the MnP-type RhSi(011) slab in which one Rh atom 3.3 Å below the Si-terminated surface is replaced by N (unit cell with b < a < c, N leaves the site during geometry optimization) was studied in BEEF-vdW on rescaled rev-vdW-DF2 geometries (remark: the same calculation in rev-vdW-DF2 missed its lab check on pure metals), where its substitution energy (N taken from gaseous NH3 minus 3/2 H2, Rh returned to solid Rh) equals 3.52 eV.
Within r2SCAN+rVV10 on rescaled rev-vdW-DF2 geometries, In in place of one Al atom 5.8 Å below the Al-terminated RuAl(100) surface (remark: the same calculation in rev-vdW-DF2 missed its lab check on pure metals) is found to have a substitution energy (In taken from gaseous InH3 minus 3/2 H2, Al returned to solid Al) of 0.05 eV.
Within RPBE on rescaled rev-vdW-DF2 geometries, one tantalum atom incorporated on the nickel sublattice of NiAl at 2.1 Å below the Al/Ni-terminated (110) face (remark: the same calculation in rev-vdW-DF2 missed its lab check on pure metals) is found to have a substitution energy (Ta taken from solid Ta, Ni returned to ferromagnetic solid Ni) of 2.32 eV and a segregation energy (from the like site 4.2 Å deep, negative if this site is favored) of -0.13 eV.
Within r2SCAN+rVV10 on rescaled rev-vdW-DF2 geometries, Hf_Nb in NbSi2(10-12) (Si-terminated, site depth 4.1 Å) (remark: the same calculation in rev-vdW-DF2 missed its lab check on pure metals) is found to have a substitution energy (Hf taken from solid Hf, Nb returned to solid Nb) of 0.31 eV.
Within rev-vdW-DF2, substitutional Cl at a site 4.2 Å below the Ru(0001) surface (remark: this method missed its lab check on pure metals) is found to have a substitution energy (Cl taken from gaseous HCl minus ½ H2, Ru returned to solid Ru) of 4.26 eV.
Cu in place of one Rh atom 5.2 Å below the Rh(110) surface was studied in r2SCAN+rVV10 on rescaled rev-vdW-DF2 geometries (remark: the same calculation in rev-vdW-DF2 missed its lab check on pure metals), where its substitution energy (Cu taken from solid Cu, Rh returned to solid Rh) equals 0.26 eV.
Within RPBE on rescaled rev-vdW-DF2 geometries, W in place of one Ti atom in the top plane of the Si/Ti-terminated C54-TiSi2(131) surface (lattice parameters a < b < c) (remark: the same calculation in rev-vdW-DF2 missed its lab check on pure metals) is found to have a substitution energy (W taken from solid W, Ti returned to solid Ti) of 1.13 eV and a segregation energy (from the like site 4.6 Å deep, negative if this site is favored) of 0.59 eV.
Within rev-vdW-DF2, Mg in place of one Al atom in the top plane of the Al-terminated γ-TiAl(110) surface (indices of the four-atom cell) (remark: this method missed its lab check on pure metals) is found to have a substitution energy (Mg taken from solid Mg, Al returned to solid Al) of 0.20 eV and a segregation energy (from the like site 5.5 Å deep, negative if this site is favored) of -1.16 eV.
an Mo atom occupying an Ru site in amorphous Ru80P20 (avg. over sites) was studied in PBEsol on r2SCAN geometries (remark: not checked against measurements; a learned potential made the glass), where its substitution energy (against bulk Mo and bulk Ru) equals -0.48 eV.
Within rev-vdW-DF2, Al in place of one Pd atom in the top plane of the Pd(111) surface (remark: this method missed its lab check on pure metals) is found to have a substitution energy (Al taken from solid Al, Pd returned to solid Pd) of -2.70 eV and a segregation energy (from the like site 4.5 Å deep, negative if this site is favored) of 0.15 eV.
Within RPBE on rescaled rev-vdW-DF2 geometries, Ta in place of one Pt atom 2.3 Å below the Pt(111) surface (remark: the same calculation in rev-vdW-DF2 missed its lab check on pure metals) is found to have a substitution energy (Ta taken from solid Ta, Pt returned to solid Pt) of -3.86 eV and a segregation energy (from the like site 4.6 Å deep, negative if this site is favored) of -0.29 eV.
Within BEEF-vdW on rescaled rev-vdW-DF2 geometries, the Al-terminated Al3Ti(110) slab with As substituted at one Al site 4.0 Å below the surface (remark: the same calculation in rev-vdW-DF2 missed its lab check on pure metals) is found to have a substitution energy (As taken from gaseous AsH3 minus 3/2 H2, Al returned to solid Al) of -0.94 eV.
Mn substituting for one Ir atom 2.2 Å beneath the stepped Ir(211) surface was studied in r2SCAN+rVV10 on rescaled rev-vdW-DF2 geometries (remark: the same calculation in rev-vdW-DF2 missed its lab check on pure metals; its moment differs between functionals, so its structure may too), where its substitution energy (Mn taken from a free Mn atom, Ir returned to solid Ir) equals -4.69 eV and its segregation energy (from the like site 4.6 Å deep, negative if this site is favored) equals -0.41 eV.
Within RPBE on r2SCAN geometries, Ru on Ti's site in amorphous Ti35Al15N50 (mean over sites) (remark: not checked against measurements; a learned potential made the glass) is found to have a substitution energy (against bulk Ru and bulk Ti) of 3.05 eV.
Within BEEF-vdW on rescaled rev-vdW-DF2 geometries, Al-terminated θ-CuAl2(001) with one Cu atom 3.5 Å below the surface replaced by Mg (remark: the same calculation in rev-vdW-DF2 missed its lab check on pure metals) is found to have a substitution energy (Mg taken from solid Mg, Cu returned to solid Cu) of 1.62 eV.
Within BEEF-vdW on rescaled rev-vdW-DF2 geometries, Ru/Si-terminated RuSi(110) (CsCl structure) with one Si atom at a depth of 4.2 Å replaced by Ag (remark: the same calculation in rev-vdW-DF2 missed its lab check on pure metals) is found to have a substitution energy (Ag taken from solid Ag, Si returned to solid Si) of 2.94 eV.
O in place of one Zr atom 1.1 Å below the Si-terminated ZrSi2(021) surface (axes c < a < b, O relaxes off the site) was studied in BEEF-vdW on rescaled rev-vdW-DF2 geometries (remark: the same calculation in rev-vdW-DF2 missed its lab check on pure metals; metastable, as the impurity lies over 1 eV lower away from the site), where its substitution energy (O taken from gaseous H2O minus H2, Zr returned to solid Zr) equals 3.44 eV and its segregation energy (from the like site 4.6 Å deep, negative if this site is favored) equals -0.91 eV.
Within rev-vdW-DF2, one iodine atom incorporated on the cobalt sublattice of CoSi at 0.1 Å below the Co/Si-terminated (100) face (optimized geometry has I off its nominal site) (remark: this method missed its lab check on pure metals; the clean slab may be magnetic; metastable, as the impurity lies lower away from the site) is found to have a substitution energy (I taken from gaseous HI minus ½ H2, Co returned to ferromagnetic solid Co) of -0.38 eV.
Within r2SCAN+rVV10 on rescaled rev-vdW-DF2 geometries, one titanium atom incorporated on the nickel sublattice of NiSi at 3.3 Å below the Ni/Si-terminated (010) face (indexed with b < a < c) (remark: the same calculation in rev-vdW-DF2 missed its lab check on pure metals) is found to have a substitution energy (Ti taken from solid Ti, Ni returned to ferromagnetic solid Ni) of 1.37 eV and a segregation energy (from the like site 5.0 Å deep, negative if this site is favored) of -0.14 eV.
Ta in place of one Si atom 3.1 Å below the Ni-terminated δ-Ni2Si(100) surface (axes b < a < c) was studied in r2SCAN+rVV10 on rescaled rev-vdW-DF2 geometries (remark: the same calculation in rev-vdW-DF2 missed its lab check on pure metals; the clean slab may be magnetic), where its substitution energy (Ta taken from solid Ta, Si returned to solid Si) equals 1.75 eV.
Within r2SCAN+rVV10 on rescaled rev-vdW-DF2 geometries, one iodine atom incorporated on the silicon sublattice of CoSi2 at 3.8 Å below the Co/Si-terminated (110) face (remark: the same calculation in rev-vdW-DF2 missed its lab check on pure metals) is found to have a substitution energy (I taken from gaseous HI minus ½ H2, Si returned to solid Si) of 3.82 eV.
Within BEEF-vdW on rescaled rev-vdW-DF2 geometries, one oxygen atom replacing a host atom 4.0 Å beneath the (0001) face of ferromagnetic cobalt (optimized geometry has O off its nominal site) (remark: the same calculation in rev-vdW-DF2 missed its lab check on pure metals) is found to have a substitution energy (O taken from gaseous H2O minus H2, Co returned to ferromagnetic solid Co) of 3.15 eV.
the Si-terminated NiSi2(111) slab with Ta substituted at one Si site 1.4 Å below the surface was studied in rev-vdW-DF2 (remark: this method missed its lab check on pure metals), where its substitution energy (Ta taken from solid Ta, Si returned to solid Si) equals 1.02 eV and its segregation energy (from the like site 4.6 Å deep, negative if this site is favored) equals 0.25 eV.
Ru on Ta's site in amorphous Ta50N32O18 (mean over sites) was studied in PBEsol on r2SCAN geometries (remark: not checked against measurements; a learned potential made the glass), where its substitution energy (against bulk Ru and bulk Ta) equals 1.17 eV.